Simulation summary

| Formula | Space group | Case | Functional | Onset of strong absorption (10 per μm) [eV] | Reflectance at 589 nm [%] | Refractive index at 589 nm | Extinction coefficient at 589 nm | Refractive index at 193 nm | Extinction coefficient at 193 nm |
|---|---|---|---|---|---|---|---|---|---|
| Ba₂HgMoO₆ | Fm-3m | - | HSE06 | 4.669 | 14.87 | 2.255 | 0.000 | 1.010 | 1.228 |
| CsSrBi | P4/nmm | at 2 GPa | HSE06 | 2.374 | 26.77 | 3.141 | 0.091 | 1.129 | 1.098 |